an isolated pair of neutral Na and Rb atoms, lowest electronic state found, head-on collision, by centre-of-mass energy by scalar-relativistic r²SCAN (remark: not checked against measurements) -> internuclear separation at closest approach for E = 1000 eV 0.4726 Å, internuclear separation at closest approach for E = 3000 eV 0.3087 Å
isolated neutral Hf–Bi atom pair, lowest electronic state found, head-on collision, by centre-of-mass energy by scalar-relativistic ωB97M-V (remark: not checked against measurements; lacks spin-orbit coupling, which matters here) -> internuclear separation at closest approach for E = 1 eV 2.119 Å, internuclear separation at closest approach for E = 3 eV 2.028 Å, internuclear separation at closest approach for E = 10 eV 1.843 Å, internuclear separation at closest approach for E = 30 eV 1.598 Å, internuclear separation at closest approach for E = 100 eV 1.298 Å
isolated neutral Br–Hf atom pair, lowest electronic state found, head-on collision, by centre-of-mass energy by scalar-relativistic Hartree-Fock (remark: not checked against measurements; lacks spin-orbit coupling, which matters here) -> internuclear separation at closest approach for E = 1 eV 1.943 Å, internuclear separation at closest approach for E = 3 eV 1.867 Å, internuclear separation at closest approach for E = 10 eV 1.699 Å, internuclear separation at closest approach for E = 30 eV 1.470 Å, internuclear separation at closest approach for E = 100 eV 1.173 Å
an isolated pair of neutral He and Bi atoms, lowest electronic state found, head-on collision, by centre-of-mass energy by scalar-relativistic CCSD(T) (remark: not checked against measurements; lacks spin-orbit coupling, which matters here) -> internuclear separation at closest approach for E = 1 eV 2.166 Å, internuclear separation at closest approach for E = 3 eV 1.677 Å, internuclear separation at closest approach for E = 10 eV 1.273 Å, internuclear separation at closest approach for E = 30 eV 0.997 Å, internuclear separation at closest approach for E = 100 eV 0.721 Å
isolated neutral H–Y atom pair, lowest electronic state found, head-on collision, by centre-of-mass energy by scalar-relativistic MP2 (remark: not checked against measurements) -> internuclear separation at closest approach for E = 1000 eV 0.1792 Å, internuclear separation at closest approach for E = 3000 eV 0.0947 Å
isolated neutral O–Sr atom pair, lowest electronic state found, head-on collision, by centre-of-mass energy by scalar-relativistic LDA (remark: not checked against measurements) -> internuclear separation at closest approach for E = 1000 eV 0.4265 Å, internuclear separation at closest approach for E = 3000 eV 0.2769 Å
an isolated pair of neutral O and Cu atoms, lowest electronic state found, head-on collision, by centre-of-mass energy by scalar-relativistic LDA (remark: not checked against measurements) -> internuclear separation at closest approach for E = 1 eV 1.258 Å, internuclear separation at closest approach for E = 3 eV 1.214 Å, internuclear separation at closest approach for E = 10 eV 1.112 Å, internuclear separation at closest approach for E = 30 eV 0.960 Å, internuclear separation at closest approach for E = 100 eV 0.746 Å, internuclear separation at closest approach for E = 300 eV 0.558 Å
isolated neutral Ge–Tl atom pair, lowest electronic state found, head-on collision, by centre-of-mass energy by scalar-relativistic LDA (remark: not checked against measurements) -> internuclear separation at closest approach for E = 300 eV 0.929 Å, internuclear separation at closest approach for E = 1000 eV 0.686 Å, internuclear separation at closest approach for E = 3000 eV 0.505 Å
isolated neutral Ti–Bi atom pair, lowest electronic state found, head-on collision, by centre-of-mass energy by scalar-relativistic ωB97M-V (remark: not checked against measurements; lacks spin-orbit coupling, which matters here) -> internuclear separation at closest approach for E = 1 eV 2.102 Å, internuclear separation at closest approach for E = 3 eV 1.969 Å, internuclear separation at closest approach for E = 10 eV 1.745 Å, internuclear separation at closest approach for E = 30 eV 1.484 Å, internuclear separation at closest approach for E = 100 eV 1.178 Å
isolated neutral Cu–Ta atom pair, lowest electronic state found, head-on collision, by centre-of-mass energy by scalar-relativistic CCSD(T) (remark: not checked against measurements; lacks spin-orbit coupling, which matters here) -> internuclear separation at closest approach for E = 1 eV 1.875 Å, internuclear separation at closest approach for E = 3 eV 1.752 Å, internuclear separation at closest approach for E = 10 eV 1.542 Å
isolated neutral Pd–Os atom pair, lowest electronic state found, head-on collision, by centre-of-mass energy by scalar-relativistic Hartree-Fock (remark: not checked against measurements; lacks spin-orbit coupling, which matters here) -> internuclear separation at closest approach for E = 1 eV 2.105 Å, internuclear separation at closest approach for E = 3 eV 1.954 Å, internuclear separation at closest approach for E = 10 eV 1.719 Å, internuclear separation at closest approach for E = 30 eV 1.462 Å, internuclear separation at closest approach for E = 100 eV 1.190 Å
an isolated pair of neutral Co and Au atoms, lowest electronic state found, head-on collision, by centre-of-mass energy by scalar-relativistic Hartree-Fock (remark: not checked against measurements) -> internuclear separation at closest approach for E = 1000 eV 0.655 Å, internuclear separation at closest approach for E = 3000 eV 0.4785 Å
isolated neutral Ga–Mo atom pair, lowest electronic state found, head-on collision, by centre-of-mass energy by scalar-relativistic CCSD(T) (remark: not checked against measurements) -> internuclear separation at closest approach for E = 1 eV 1.995 Å, internuclear separation at closest approach for E = 3 eV 1.840 Å, internuclear separation at closest approach for E = 10 eV 1.604 Å, internuclear separation at closest approach for E = 30 eV 1.362 Å, internuclear separation at closest approach for E = 100 eV 1.081 Å, internuclear separation at closest approach for E = 300 eV 0.836 Å
an isolated pair of neutral Br and Bi atoms, lowest electronic state found, head-on collision, by centre-of-mass energy by scalar-relativistic r²SCAN (remark: not checked against measurements) -> internuclear separation at closest approach for E = 300 eV 0.971 Å, internuclear separation at closest approach for E = 1000 eV 0.719 Å, internuclear separation at closest approach for E = 3000 eV 0.522 Å
isolated neutral Mn–Ni atom pair, lowest electronic state found, head-on collision, by centre-of-mass energy by scalar-relativistic LDA (remark: not checked against measurements) -> internuclear separation at closest approach for E = 1 eV 1.509 Å, internuclear separation at closest approach for E = 3 eV 1.446 Å, internuclear separation at closest approach for E = 10 eV 1.311 Å, internuclear separation at closest approach for E = 30 eV 1.129 Å, internuclear separation at closest approach for E = 100 eV 0.912 Å, internuclear separation at closest approach for E = 300 eV 0.710 Å
isolated neutral Cs–Hg atom pair, lowest electronic state found, head-on collision, by centre-of-mass energy by scalar-relativistic MP2 (remark: not checked against measurements) -> internuclear separation at closest approach for E = 1000 eV 0.787 Å, internuclear separation at closest approach for E = 3000 eV 0.577 Å